According to HISS+SOC, a freestanding sheet of tetragonal ZnSr2O2I2 (space group No. 139) (2 layers) has an E_vac − E_CBM of 2.85 eV. At the DFT-PBEsol level, zircon-type VScO4 (110) (4.8 Å film) shows an E_vac − E_CBM of 5.03 eV. According to r²SCAN+D3(BJ)-ATM+SOC, a freestanding sheet of monoclinic SnTeS4 (space group No. 12) (5 layers) (remark: doubtful: the cell may not be fully relaxed) has an E_vac − E_CBM of 5.13 eV. At the DFT-PBEsol level, monoclinic SnPbSTe (010) (space group No. 8) (4.3 Å film) shows an E_vac − E_CBM of 3.47 eV. According to HISS+SOC, the (110) surface of Ga3PAs2 (space group C2221) (10.6 Å film) has an E_vac − E_CBM of 3.76 eV. At the hybrid DFT (HSE06) level, the (110) surface of Cd2ZnSe3 (space group Cmc21) (8.2 Å film) shows an E_vac − E_CBM of 3.81 eV. At the r²SCAN+D3(BJ)-ATM level, tetragonal Zn2CdMg2S5 (100) (space group No. 119) (3.9 Å film) shows an E_vac − E_CBM of 3.19 eV. According to DFT (r2SCAN), monoclinic Ba4PI5 (100) (space group No. 12) (10.1 Å film) has an E_vac − E_CBM of 2.69 eV. According to r²SCAN+D3(BJ)-ATM, rhombohedral Ga4ZnAs4S (11-20) (space group No. 160) (4.0 Å film) has an E_vac − E_CBM of 3.58 eV. According to DFT-PBEsol, the (100) surface of Cd2Hg2ZnS5 (space group I-4m2) (6.1 Å film) has an E_vac − E_CBM of 4.36 eV. At the hybrid DFT (HSE06) level, orthorhombic SnPb4Te5 (100) (space group No. 71) (4.5 Å film) shows an E_vac − E_CBM of 3.38 eV. According to r²SCAN+D4, hexagonal ZnRbP (11-20) (space group No. 194) (10.1 Å film) has an E_vac − E_CBM of 2.10 eV. At the DFT (r2SCAN) level, the (010) surface of NiWO4 (space group P21/c) (9.3 Å film) shows an E_vac − E_CBM of 5.61 eV. According to DFT-PBEsol, monoclinic BeP2 (001) (space group No. 14) (3.4 Å film) has an E_vac − E_CBM of 4.59 eV. According to optB88-vdW, a freestanding sheet of monoclinic Pt3SnS4Se4 (space group No. 8) (1 layer) (remark: doubtful) has an E_vac − E_CBM of 4.96 eV. At the DFT (r2SCAN) level, a slab model of the (001) surface of TiNa2O3 (about 8 Å thick, with Li for the outermost Na) shows an E_vac − E_CBM of 2.57 eV. According to HISS+SOC, the (10-10) surface of Sr3P2 (space group P-3m1) (17.6 Å film) has an E_vac − E_CBM of 3.20 eV. According to HSE06+D3, a freestanding sheet of monoclinic Sn2ZrS5Se (space group No. 8) (2 layers) has an E_vac − E_CBM of 5.38 eV. At the DFT (LDA) level, hexagonal WZnN2 (11-20) (space group No. 194) (5.8 Å film) shows an E_vac − E_CBM of 4.20 eV. At the r²SCAN+D3(BJ)-ATM level, Ruddlesden-Popper ZrBa2O4 (100) (6.3 Å film) shows an E_vac − E_CBM of 0.95 eV. According to BLYP, rhombohedral In2Te3 (0001) (space group No. 167) (10.0 Å film) has an E_vac − E_CBM of 5.03 eV. According to HISS, tetragonal CuSrSF (100) (space group No. 129) (13.6 Å film) has an E_vac − E_CBM of 1.66 eV. At the hybrid DFT (HSE06) level, trigonal ScRbGeBr6 (11-20) (space group No. 149) (3.5 Å film) shows an E_vac − E_CBM of 3.10 eV. According to AM05, orthorhombic Ga3NPAs (010) (space group No. 44) (5.5 Å film) has an E_vac − E_CBM of 4.58 eV. At the r²SCAN+D3(BJ) level, a freestanding sheet of rhombohedral SnInTe (space group No. 166) (1 layer) shows an E_vac − E_CBM of 4.28 eV. At the hybrid DFT (HSE06) level, orthorhombic Bi2Co2TaSc (110) (space group No. 31) (7.7 Å film) shows an E_vac − E_CBM of 3.43 eV. According to rev-vdW-DF2, a freestanding sheet of monoclinic MoTiS4 (space group No. 8) (1 layer) has an E_vac − E_CBM of 6.22 eV. At the HSE06+D3 level, a freestanding sheet of monoclinic YLiI4 (space group No. 10) (1 layer) shows an E_vac − E_CBM of 3.72 eV. At the HSE03 level, a sheet of Sn2S3Te (space group C2/m) (2 layers) shows an E_vac − E_CBM of 5.16 eV. According to DFT (r2SCAN), a freestanding sheet of rhombohedral SrGe2As2 (space group No. 166) (1 layer) has an E_vac − E_CBM of 3.66 eV. According to AM05, the (010) surface of BaAgF5 (space group P-1) (13.5 Å film) has an E_vac − E_CBM of 6.46 eV. At the hybrid DFT (HSE06) level, the (11-20) surface of K2PdNiH6 (space group P-3m1) (5.6 Å film) shows an E_vac − E_CBM of 1.56 eV.